DFT results

We ran BEEF-vdW on monoclinic LuWO4 (lutetium tungsten oxide) [#13] (at 10 GPa) and found that its volume is 11.6 Å³/atom.